Computed values

RPBE//rev-vdW-DF2 gives the reaction Si3H8* → SiH3SiHSiH3* + H* on Ni-terminated δ-Ni2Si(100) (axes b < a < c) precovered with 2.9 CH2CHCH2 per nm² (1.05 nm² cell) (remark: not checked against measurements; the layer rearranges into a higher form than its reference, and a lower one may exist; an adsorbate has partly split; it may split as it lands; an adsorbed state may be short-lived) an energy change of the surface reaction, each species adsorbed on its own of -0.07 eV.
r2SCAN on r2SCAN+rVV10 geometries gives the reaction Se-Se + H2O → Se-OH + H-Se of one molecule with one Se-Se bond in amorphous As2Se3 (at one 2.46 Å bond picked for a low transition state, with the attacked Se bonded to 1 As and 1 Se, and the leaving Se to 1 As and 1 Se at an angle of 80° to the bond) (remark: the same calculation in r2SCAN+rVV10 missed its lab check on reaction energies; a learned potential made the glass) a Δ_rE relative to the infinitely separated molecule and glass, negative if exoergic of 1.21 eV.
rev-vdW-DF2 gives the elementary step CH₃(ads) → CH₂(ads) + H(ads) on CoSi(100) terminated by both Co and Si, at CH₃ precoverage of 6.8 nm⁻² (cell cross-section 1.17 nm^2) (remark: not checked against measurements; the layer rearranges into a higher form than its reference, and a lower one may exist) an energy change of the surface reaction, each species adsorbed on its own of 0.33 eV.
rev-vdW-DF2 predicts that the reaction SiC(CH3)(CHC(CH3)(O))(O)* → acac* + Si* on Rh(100) (acac: acetylacetonate) (remark: not checked against measurements) has an energy change of the surface reaction, each species adsorbed on its own of -1.42 eV.
optB88-vdW//rev-vdW-DF2 gives the dissociation of adsorbed SiH₂Cl₂ into adsorbed SiH₂Cl and adsorbed Cl on the Si-terminated (111) surface of NiSi₂ precovered with 8.7 Cl per nm² (cell cross-section 1.15 nm^2) (remark: not checked against measurements; the surface itself rearranges; the layer rearranges into a higher form than its reference, and a lower one may exist) an energy change of the surface reaction, each species adsorbed on its own of 1.73 eV.
rev-vdW-DF2//r2SCAN+rVV10 predicts that the etch step *Zr + *OH + HF(g) + NH3(g) → *Zr-F + H2O(g) + NH3(g) (HF turning OH into H2O, with NH3 as the proton's relay) on hydroxylated (001) surface of monoclinic ZrO₂, with bridging OH at 7.5 nm⁻² (supercell cross-section 1.07 nm²) (remark: not checked against measurements; other bonds change too) has an overall reaction energy at the best site identified (reactants and products both separated) of -0.46 eV.
rev-vdW-DF2//r2SCAN+rVV10 gives the etch step *Zn + *OH + HF(g) + NH3(g) → *Zn-F + H2O(g) + NH3(g) (HF turning OH into H2O, with NH3 as the proton's relay, with its F going to Zn) on amorphous InGaZnO4 with 6.9 OH per nm² (1.16 nm² cell) (remark: not checked against measurements; one patch of a glass that a learned potential made; the product is barely a minimum; the surface is metastable, as it has a lower form) an E(adsorbed products) − E(separated reactants) of -1.62 eV.
r2SCAN+rVV10//rev-vdW-DF2 predicts that loss of one Cl from SiCl₃OC(CH₃)(CHC(CH₃)(O))* to form SiCl₂OC(CH₃)(CHC(CH₃)(O))* and Cl* on mixed Co/Si-terminated CoSi₂(110) (remark: not checked against measurements; a lower, chelated state may have been missed) has an energy change of the surface reaction, each species adsorbed on its own of -0.89 eV.